Calculated properties

Within r2SCAN meta-GGA, a neutral native S interstitial in orthorhombic Mg₂OS (Pmmn) (32-atom supercell, elemental reference states) is found to have an E_form of 2.64 eV. W incorporated on the Ru sublattice in cubic RuO₂ (ruthenium(IV) oxide) (Pa-3) (on 1 of 8 sublattice sites) was studied in AM05 (remark: doubtful: it includes the strain energy of another functional's geometry), where its substitution energy E_sub equals -2.23 eV. Within HSE06+D3(BJ), P substituting for Se (site 4 of 4) in Ga3Se2S (P3m1) (1 in 12) is found to have a calculated ε(lowest unoccupied) − ε(highest occupied) of 0.000 eV and a largest on-site spin moment of 0.216 μB. Pb incorporated on the Ag sublattice (next to 5 Ag and 5 Sc) in tetragonal Sc₂AuAg₃ (P4mm) (on 1 of 12 sublattice sites) was studied in r2SCAN meta-GGA, where its density of electronic states g(E) within roughly 0.4 eV on either side of the Fermi level equals 0.294 states/eV per atom. Within vdW-DF2, O incorporated on the C sublattice in H-phase Ti₂AlC (on 1 of 8 sublattice sites) (remark: doubtful: it includes the strain energy of another functional's geometry) is found to have a substitution energy E_sub of -3.59 eV. GaAl4N2P3 (I-4m2) was studied in MACE-MPA-0+D3(BJ) (machine-learned potential), where its lowest zone-center optical phonon frequency (negative if imaginary) equals 92.48 cm-1. Within r²SCAN+D3(BJ)-ATM, Ge incorporated on the In sublattice (site 4 of 4) in rhombohedral CdIn₄P₄S (R3m) (on 1 of 16 sublattice sites) (remark: doubtful: the moment doesn't fit the electron count, so bands are partly filled on this k-mesh) is found to have a net spin magnetic moment per cell of 0.704 μB and a largest on-site spin moment of 0.101 μB. Within OFR2, hexagonal AgAl (P6₃/m) (remark: doubtful) is found to have a density of electronic states g(E) within roughly 0.4 eV on either side of the Fermi level of 0.193 states/eV per atom. The (100) surface of tetragonal Sr₂Sb₂Te (I4/mmm) (t_film = 4.3 Å) was studied in r²SCAN+SOC, where its E_vac − E_VBM equals 3.81 eV. Within DFT (PBEsol), monoclinic ordered Mg₀.₅Zn₀.₅Se (Cm) is found to have a hole effective mass (harmonic mean over directions) of 0.348 m₀, an arithmetic mean of the Voigt and Reuss shear moduli of 20.16 GPa, a Young's modulus (Voigt–Reuss–Hill average) of 53.98 GPa, a highest Γ-point phonon frequency of the simulation cell of 299.6 cm-1, a Poisson's ratio (Hill) of 0.339 and a polycrystalline P-wave velocity of 4.415 km/s. Within r2SCAN meta-GGA, the (001) surface of monoclinic Sc₂Ta₃C₄ (C2/m) (t_film = 13.7 Å) is found to have a density of electronic states g(E) within roughly 0.2 eV on either side of the Fermi level of 0.322 states/eV per atom. trigonal Rb₂LiCrBr₆ (P-3m1) was studied in PET-OMat-S+D3(BJ) (machine-learned potential), where its cell volume per atom equals 29.2 A^3/atom. A neutral Cd vacancy (site 2 of 4) in Cd4S3Se (Pm) (32-atom cell, from the pure elements) was studied in r²SCAN+D3(BJ), where its E_form equals 4.62 eV. Within DFT (PBEsol), a (110) slab of LaCu₂SnSb (~9 Å thick ({100} of the parent tetragonal lattice), outermost Cu replaced by Ag) is found to have a ⟨dNN⟩ of 2.685 Å, a vertical distance between the top and bottom atoms of 7.399 Å and a substituent–host nearest-neighbor distance in the film of 2.748 Å. A neutral B vacancy (site 1 of 2) in Ba2YB2O6Cl (P21/m) (48-atom cell) was studied in r²SCAN+rVV10, where its calculated widest DOS gap near the Fermi level EF equals 3.461 eV and its calculated ε(lowest unoccupied) − ε(highest occupied) equals 0.386 eV. The (10-10) surface of trigonal Sc₃AsS₂ (P-3m1) (t_film = 12.9 Å) was studied in optB86b-vdW, where its work function equals 3.78 eV.